Calculated properties

1. the reaction I2* → 2 I* on Si/Ti-terminated Ti5Si3(0001): r2SCAN+rVV10//rev-vdW-DF2 (remark: the same calculation in rev-vdW-DF2 missed its lab check; run without spin, with rev-vdW-DF2's change with spin added; the program warned about an electronic state; no saddle was found on the path; a reactant or product has no intact minimum) peak energy of the proposed reaction pathway with respect to the gaseous reactant -2.68 eV
2. the reaction AlH3(N(CH3)3)* → AlH3* + N(CH3)3* on Rh(111) precovered with 2.5 Me-amd per nm², 1.57 nm² cell, Me-amd: N,N'-dimethylacetamidinate: r2SCAN+rVV10//rev-vdW-DF2 (remark: the same calculation in rev-vdW-DF2 missed its lab check on clean surfaces' barriers; no saddle, and the path may rise further; the slab's lower magnetic state isn't used) peak energy of the proposed reaction pathway with respect to the gaseous reactant -2.39 eV
3. reaction Co(tmeda)Cl2* → Co(tmeda)Cl* + Cl* on Co(0001), tmeda: tetramethylethylenediamine: r2SCAN+rVV10//rev-vdW-DF2 (remark: the same calculation in rev-vdW-DF2 missed its lab check; the path may not begin at the reactant's pose; it probably has a faster way to split; no saddle was found on the path; further bonds break past the saddle) peak energy of the proposed reaction pathway with respect to the gaseous reactant -3.11 eV
4. reaction Ru(Me-amd)2(CO)2* → Ru(Me-amd)(CO)2* + Me-amd* on Al-terminated RuAl(100) precovered with 22.3 Ru per nm², 1.61 nm² cell, Me-amd: N,N'-dimethylacetamidinate: RPBE//rev-vdW-DF2 (remark: the surface itself rearranges; the layer rearranges into a higher form than its reference, and a lower one may exist; the search may have missed a lower arrangement of the layer; no saddle, as the path falls straight to the products; the top lies below the separated reactants or products) peak energy of the proposed reaction pathway with respect to the gaseous reactant -3.12 eV